First-principles data

crystalline Ru₃Pb gate electrode on amorphous Al₂O₃, with 2 O/nm² at the interface
functional: r²SCAN with HSE06 band edges
remark: a learned potential made the glass; doubtful
p-type SBH: 3.709 eV

crystalline VN gate electrode on amorphous Al₂O₃, with 4.5 O/nm² at the interface
functional: r2SCAN
remark: a learned potential made the glass; this method failed its lab check
effective workfunction Φ_eff: 5.719 eV

VSi₂/6H-SiC (0001) contact
functional: r2SCAN
interfacial energy per unit area (γ_int): 2.46 J/m^2

Ta₃B₄/GaN (101̄0) contact
functional: r²SCAN with HSE06 band edges
remark: this method failed its lab check
n-type SBH: 0.85 eV
p-type SBH: 2.30 eV

Fm-3m Co2MnGe(100) on R-3m CuAlO2(01-12)
functional: r²SCAN+rVV10
remark: this method failed a lab check: work of separation
work of separation (WoS): 1.70 J/m^2

Lu₅Si₃/α-Ga₂O₃ (0001) contact
functional: r²SCAN with HSE06 band edges
remark: this method failed its lab check
n-type SBH: -0.42 eV
p-type SBH: 5.05 eV

F-43m BN(110) on P-3m1 Pr2O2Se(0001)
functional: r²SCAN+rVV10 with HSE06 band edges
remark: 4f levels left out
valence band discontinuity ΔEv (positive if higher in the film): -0.98 eV
conduction band discontinuity ΔEc (positive if higher in the film): 1.81 eV

N substituting for Si at the type-A CoSi₂(111)/Si(111) interface, 1.95×10¹⁴ atoms/cm²
functional: HSE06
remark: another sort of site lies lower; the contact is strongly strained; an idealized interface; the same calculation in r2SCAN failed its lab check
dopant energy at the interface relative to that in bulk CoSi₂: -2.08 eV

PtSn₂/3C-SiC (001) contact
functional: r2SCAN
interfacial energy per unit area (γ_int): 1.28 J/m^2

Cm ScAl3N4(010) [wurtzite (11-20)] on R-3m GeSb2Te4(0001)
functional: r²SCAN+rVV10
work of separation (WoS): 0.44 J/m^2
shortest interatomic distance across the interface: 2.91 Å
potential step due to the interface dipole: -0.07 eV

crystalline V₃TiN₄ gate electrode on amorphous HfO₂, with 7 O/nm² at the interface
functional: r²SCAN with HSE06 band edges
remark: a learned potential made the glass; doubtful
p-type SBH: 3.677 eV

amorphous ZrO₁.₄₅N₀.₃₆/4H-SiC interface
functional: r2SCAN
remark: a learned potential made the glass
insulator density: 5.311 g/cm3
gate dielectric optical permittivity ε_opt: 5.245

amorphous Y₀.₇Si₀.₃O₁.₄₁N₀.₁₆/GaN interface
functional: r²SCAN with hybrid band edges
remark: a learned potential made the glass; this method failed a lab check: barrier for electrons
conduction band discontinuity ΔEc (positive if higher in the insulator): 2.053 eV

tetragonal SrZnF₄ (001) covered by cubic TiIr₃ (100)
functional: r²SCAN+rVV10
remark: this method failed a lab check: work of separation
work of separation (WoS): 1.61 J/m^2

PtSi/GaP (110) contact
functional: r²SCAN with HSE06 band edges
remark: this method failed a lab check: a barrier's change between two contacts on one III–V crystal; this method failed a lab check: a barrier's change between two nitrides or other such compounds on Si or Ge
n-type SBH: 1.53 eV
p-type SBH: 0.71 eV

Fd-3m Si(100) on P4/nmm WO3(001)
functional: r²SCAN+rVV10
work of separation (WoS): 1.57 J/m^2
shortest interatomic distance across the interface: 1.66 Å
potential step due to the interface dipole: -1.05 eV

tetragonal NbO₂ (101) covered by TiSi₂ (010) [Cmcm]
functional: r²SCAN+rVV10
remark: this method failed a lab check: work of separation
work of separation (WoS): 2.16 J/m^2

Ta3In on amorphous SiO2
functional: r2SCAN
remark: a learned potential made the glass
effective workfunction Φ_eff: 4.091 eV
separated-electrode WF: 4.321 eV
rigid work of separation: 0.438 J/m^2

P41212 SiO2(100) on Fm-3m Rh(111)
functional: r²SCAN+rVV10
remark: an idealized interface; this method failed its lab check
inverse interface capacitance (electronic and ionic response): -1.6 m²/F
relaxed-ion EOT penalty: -0.6 Å

W₂B/6H-SiC (0001) contact
functional: r²SCAN with HSE06 band edges
remark: this method failed its lab check
n-type SBH: 1.01 eV
p-type SBH: 1.90 eV

tetragonal TaO₂ (110) covered by tetragonal ZrS (001)
functional: r²SCAN+rVV10
work of separation (WoS): 0.98 J/m^2
shortest interatomic distance across the interface: 2.11 Å

tetragonal BaCu₂O₂ (001) covered by tetragonal Mg₂NF (001)
functional: r²SCAN+rVV10
work of separation (WoS): 1.62 J/m^2
shortest interatomic distance across the interface: 2.01 Å
potential step due to the interface dipole: 0.23 eV

Ta₃Ti gate electrode on amorphous ZrO₂
functional: r2SCAN
remark: a learned potential made the glass
separated-electrode WF: 3.746 eV
rigid work of separation: 4.036 J/m^2

CdSeTe (Te content 62.5%)/Zn₀.₀₆₂₅Mg₀.₉₃₇₅Se₀.₂₅Te₀.₇₅ heterojunction, coherently strained to (001)-oriented CdSe₀.₈₁₂₅Te₀.₁₈₇₅
functional: HSE06 + spin-orbit coupling
conduction band discontinuity ΔEc (positive if higher in the second layer): 1.131 eV
valence band discontinuity ΔEv (positive if higher in the first layer): 0.564 eV
calculated energy gap of the first layer: 1.084 eV
calculated energy gap of the second layer: 2.779 eV